[HSE06] SnBaN2 (R-3m, #166): calculated least direct gap = 1.87 eV